DFT-PBEsol run on YScGa (P4/nmm), on the lattice of YScSn finished: resistivity times mean free path, ρλ (along c) = 26.39 10⁻¹⁶ Ω m²
DFT (r2SCAN) run on CdSnAsSb (I212121) finished: formation energy = -0.1 eV per atom
BEEF-vdW run on tetragonal MgSc2CSn (P4/mmm) finished: density of states within about 0.4 eV of the Fermi level = 0.208 states/eV per atom
DFT (LDA) run on NaAg3SiSe4 (P-43m) finished: mean electron effective mass = 0.41 electron masses
DFT-PBEsol run on triclinic TlTeS (P1), +1.5% biaxial strain in the (001) plane finished: energy relative to the unstrained cell = 0.914 meV/atom, mean in-plane stress, positive in tension = 0.341 GPa
r2SCAN+SOC run on rhombohedral Ni2PtAg3Bi6 (R-3) finished: density of states within about 0.4 eV of the Fermi level = 0.380 states/eV per atom
DFT (r2SCAN) run on rhombohedral LiAl2NbO6 (R3) finished: bulk modulus = 174 GPa
Stillinger-Weber (force field) run on Cd5SSeTe3 (R3m), +1.6% uniaxial strain along [0001] finished: lowest optical phonon at the zone centre (negative if imaginary) = 33.14 cm⁻¹
PET-MAD-S 1.6 (machine-learned potential) run on SrMgZnAgSi2 (Cm) finished: volume = 21 Å³ per atom
DFT-PBEsol run on trigonal Li6NCl3 (P-3m1) finished: bulk modulus = 39 GPa
SevenNet-0 (machine-learned potential) run on monoclinic KBaBO3 (C2/m) (remark: without LO-TO splitting) finished: highest zone-center phonon frequency = 1186 cm⁻¹
r2SCAN+D3(BJ) run on monoclinic ThSe2Cl2 (C2/m) finished: formation energy = -1.9 eV per atom